crystal & symmetry & case & functional & remark & result \\
\hline
pristine (-111) facet of m-HfO$_{2}$ & - & F atom (bonded to Hf of the surface) of reacted XeF2 (split into Xe (on Hf) and 2 × F (on Hf)), coverage 0.76 per nm² & HSE06 ΔSCF on r²SCAN+rVV10 geometries & not checked against measurements; other products may be lower & F 1s XPS chemical shift referenced to the F atom bonded to Xe in the free XeF$_{2}$ molecule -2.40 eV \\
hydrogen-passivated Si$_{0.5}$Ge$_{0.5}$(100)-2×1 surface (one H on each dimer atom) & - & F atom (in F2N; bonded to N; one of 2 alike) of reacted NF3 (split into F2N (on Ge) and F (on Si)), coverage 0.82 per nm² & r²SCAN ΔSCF on r²SCAN+rVV10 geometries & not checked against measurements; one random arrangement of the alloy; other products may be lower; less sure, as electrons probably drifted into a level that the hole pulls down & F 1s XPS chemical shift referenced to the F atom bonded to N in the free NF$_{3}$ molecule -4.39 eV; F 1s final-state shift (screening part only) vs. N-bonded F in NF$_{3}$(g) -2.61 eV \\
pristine (001) facet of C54-type TiSi$_{2}$ & - & F atom (bonded to B) of intact adsorbed BF3, coverage 0.64 per nm² & r²SCAN ΔSCF on r²SCAN+rVV10 geometries & not checked against measurements; the thin slab distorts; the surface is metastable, as it has a lower form & chemical shift of the fluorine 1s binding energy relative to fluorine bonded to boron in BF$_{3}$ vapour, corrected by adding the work function of the adsorbate-free surface -4.88 eV; F 1s BE shift, initial-state part (adsorbate-free surface WF added, reference: F bonded to B in gas-phase BF$_{3}$) -2.04 eV; final-state effect on the F 1s core-electron binding energy shift from F bonded to B in gaseous BF$_{3}$, with energy scales aligned by adding the adsorbate-free surface's work function -2.84 eV \\
clean NiSi(010) (Pnma setting, b the shortest axis) & - & F atom (bonded to Mo; 3.0 Å above the adsorbate-free surface's top heavy atom) of intact adsorbed MoF6, coverage 0.89 per nm² & r²SCAN ΔSCF on r²SCAN+rVV10 geometries & not checked against measurements; the thin slab distorts; the surface is metastable, as it has a lower form; partly dissociated, with a bond stretched by over 18%; at best metastable, as a reacted form is lower & chemical shift of the fluorine 1s binding energy relative to fluorine bonded to molybdenum in MoF$_{6}$ vapour, corrected by adding the work function of the adsorbate-free surface -4.42 eV; F 1s BE shift, initial-state part (adsorbate-free surface WF added, reference: F bonded to Mo in gas-phase MoF$_{6}$) -2.04 eV; final-state effect on the F 1s core-electron binding energy shift from F bonded to Mo in gaseous MoF$_{6}$, with energy scales aligned by adding the adsorbate-free surface's work function -2.38 eV \\
bare Si(100) in the p(2×2) buckled-dimer reconstruction & - & F atom (bonded to C; one of 6 alike) of intact adsorbed hexafluorobutadiene, coverage 0.85 per nm² & PBEsol ΔSCF on r²SCAN+rVV10 geometries & not checked against measurements & F 1s XPS peak shift on the binding-energy scale (zero at F bonded to C in gas-phase C$_{4}$F$_{6}$, with its heavy neighbor 1.31 Å away) -3.63 eV \\
SiO$_{2}$ (amorphous, dried, strained and exposed Si, free OH: 1.4/nm²) & - & F atom (bonded to Si of the surface) of reacted SiF4 (split into F3Si (on O) and F (on Si)), coverage 0.69 per nm² & HSE06 ΔSCF on r²SCAN+rVV10 geometries & not checked against measurements; one small patch, and a learned potential made the glass; the surface is metastable, as it has a lower form; other products may be lower & F 1s XPS chemical shift referenced to the F atom bonded to Si in the free SiF$_{4}$ molecule -1.82 eV \\
pristine ruthenium (0001) substrate & - & F atom (bonded to 3 Ru of the surface; one of 3 alike) of the adsorbed product of the step WF4* → WF3* + F* (earlier: WF6 dissociates at its bond to F, then the fragment gives F to the face), coverage 0.99 per nm² & RPBE ΔSCF on r²SCAN+rVV10 geometries & not checked against measurements; the product may have lower forms & chemical shift of the fluorine 1s binding energy relative to fluorine bonded to tungsten in WF$_{6}$ vapour, corrected by adding the work function of the adsorbate-free surface -5.08 eV \\
pristine molybdenum (110) substrate & - & F atom (bonded to W, and to 2 Mo of the surface; one of 2 alike) of intact adsorbed WF6, coverage 0.89 per nm² & r²SCAN ΔSCF on r²SCAN+rVV10 geometries & not checked against measurements; partly dissociated, with a bond stretched by over 18%; at best metastable, as a reacted form is lower & chemical shift of the fluorine 1s binding energy relative to fluorine bonded to tungsten in WF$_{6}$ vapour, corrected by adding the work function of the adsorbate-free surface -4.59 eV; F 1s BE shift, initial-state part (adsorbate-free surface WF added, reference: F bonded to W in gas-phase WF$_{6}$) -1.43 eV; final-state effect on the F 1s core-electron binding energy shift from F bonded to W in gaseous WF$_{6}$, with energy scales aligned by adding the adsorbate-free surface's work function -3.16 eV \\
pristine (-111) facet of m-ZrO$_{2}$ & - & F atom (bonded to 2 Zr of the surface) of reacted F2 (split into 2 × F (on Zr)), coverage 0.75 per nm² & r²SCAN ΔSCF on r²SCAN+rVV10 geometries & not checked against measurements; other products may be lower & F 1s core-level shift with respect to F bound to another F in gaseous F$_{2}$ -7.04 eV; initial-state contribution to the F 1s core-level shift relative to F bonded to F in gas-phase F$_{2}$ -3.89 eV; final-state contribution to the F 1s core-level shift relative to F bonded to F in gas-phase F$_{2}$ -3.15 eV \\
cubic Y2O3 & Ia-3 & F on O's site, charge -1, atom: F with 4 Y at 2.30 to 2.40 Å and 5 O at 2.56 to 2.63 Å, part of the defect & PBEsol ΔSCF on r²SCAN geometries & such values missed their lab check, which had only other elements & F 1s XPS chemical shift vs. F on the O site (q = +1) -1.71 eV \\
indium gallium zinc oxide (InGaZnO$_{4}$) & P2/m & hafnium-fluorine pair (Hf$_\text{In}$–F$_\text{i}$), Ga and Zn ordered in rows, charge 0, on the In site with 6 O at 2.17 to 2.23 Å, atom: F with 1 Hf at 2.20 Å, 7 O at 2.27 to 2.69 Å, 2 Zn at 2.29 Å, 1 Ga at 2.32 Å and 2 In at 2.54 to 2.55 Å, part of the defect & r²SCAN ΔSCF & such values missed their lab check, which had only other elements & F 1s XPS chemical shift vs. F on the O site (q = +1) -2.03 eV; F 1s BE shift due to initial-state effects, relative to the F-on-O defect at q = +1 -2.20 eV; final-state contribution to the F 1s core-level shift relative to F on the O site in charge state +1 0.17 eV \\
uncovered, distorted (100) face of TaN in its cubic phase & - & F atom (in F2S; bonded to S; one of 2 alike) of reacted SF6 (split into F2S (on Ta) and 4 × F (on Ta)), coverage 0.65 per nm² & PBEsol ΔSCF on r²SCAN+rVV10 geometries & not checked against measurements; the thin slab distorts; the surface is metastable, as it has a lower form; the slab is probably too thin, so it may be 0.4 eV off; other products may be lower & chemical shift of the fluorine 1s binding energy relative to fluorine bonded to sulfur in SF$_{6}$ vapour, corrected by adding the work function of the adsorbate-free surface -5.28 eV \\
4H-SiC & P63mc & C on Si's site next to F on C's site, 4H polytype, charge +3, on the Si site with 4 C at 1.88 to 1.89 Å and the C site with 4 Si at 1.88 to 1.90 Å, atom: F with 3 Si at 1.93 to 2.30 Å, part of the defect & PBEsol ΔSCF on r²SCAN geometries & such values missed their lab check, which had only other elements & F 1s XPS chemical shift vs. F on the C site (q = +1) 0.80 eV \\
anatase (titania) & - & aluminum-fluorine pair (Al$_\text{Ti}$–F$_\text{O}$), charge 0, atom: F with 1 Al at 1.91 Å, 2 Ti at 2.09 to 2.26 Å and 1 O at 2.42 Å, part of the defect & HSE06 ΔSCF on r²SCAN geometries & such values missed their lab check, which had only other elements & F 1s XPS chemical shift vs. F on the O site (q = +1) -0.10 eV \\
hydroxylated (0001) surface of α-Al$_{2}$O$_{3}$ with a bridging OH density of 15.3 nm⁻² & - & F atom (bonded to Br; accepting 2 H bonds from O; one of 3 alike) of intact adsorbed BrF3, coverage 0.73 per nm² & r²SCAN ΔSCF on r²SCAN+rVV10 geometries & not checked against measurements; less sure, as electrons probably drifted into a level that the hole pulls down & F 1s XPS peak shift on the binding-energy scale (zero at F bonded to Br in gas-phase BrF$_{3}$, with its heavy neighbor 1.83 Å away) -2.75 eV; final-state (screening) part of the F 1s shift (relative to F bonded to Br in gaseous BrF3, 1.83 Å from its heavy neighbour) -1.46 eV \\
bare CoSi2(111), ending in a Si-Co-Si trilayer & - & F atom (in F4Mo; bonded to Mo, and to Si of the surface) of reacted MoF6 (split into F4Mo (on Co and Si) and 2 × F (on Si)), coverage 0.91 per nm² & RPBE ΔSCF on r²SCAN+rVV10 geometries & not checked against measurements; other products may be lower & chemical shift of the fluorine 1s binding energy relative to fluorine bonded to molybdenum in MoF$_{6}$ vapour, corrected by adding the work function of the adsorbate-free surface -2.32 eV \\